{"compound": "oxygen interstitial near the heterointerface of an amorphous HfO2 film on amorphous InGa3Zn2O8", "system": "0.1 Å into amorphous HfO2 from interface 2, bonded to 1 Hf + 2 O at charge +2 and to 2 Hf + 1 In at charge -2", "method": "HISS", "remark": "one site in one model; a metastable level in HSE06; the same calculation in HSE06 missed its lab check", "thermodynamic transition level ε(0/-1) relative to the valence band maximum of amorphous InGa3Zn2O8 [eV]": 2.91}